Calculations on a zinc atom occupying an indium lattice site (Zn_{In}) in bixbyite In2O3 (charge 0, spin 1/2, on the In site with 6 O at a mean 2.19 Å, about C2 symmetry, nucleus: In with 6 O at 2.17 to 2.22 Å, 2.22 Å from the atom with the most spin, mean of 2 alike) with PBEsol on HSE06 geometries (remark: a lower, rearranged state exists; the isotropic part lacks core polarization) yield an isotropic hyperfine coupling constant a_iso for ¹¹⁵In of -61.6 MHz and a b(¹¹⁵In) (A∥ = a + 2b) of -0.50 MHz. With PBEsol on HSE06 geometries, we obtain for antisite zinc on the gallium sublattice neighboring antisite zinc on the gallium sublattice (Zn_{Ga}–Zn_{Ga}) in ZnGaInO4 (space group No. 10) (Ga and Zn ordered in rows, charge -1, spin 1/2, about Cs symmetry, nucleus: In with 6 O at 2.16 to 2.21 Å, 3.28 Å from the atom with the most spin) (remark: the isotropic part lacks core polarization) an isotropic hyperfine coupling constant a_iso for ¹¹⁵In of -17.3 MHz and a b(¹¹⁵In) (A∥ = a + 2b) of 0.14 MHz.